DFT results

We ran r2SCAN with spin–orbit coupling on triclinic C₁₄H₉Cl₂NO₅ (P-1) and found that its valence spin splitting is 0.00 meV, its valence spin splitting coefficient α is 0.00 eV Å, its conduction spin splitting is 0.00 meV and its conduction spin splitting coefficient α is 0.00 eV Å.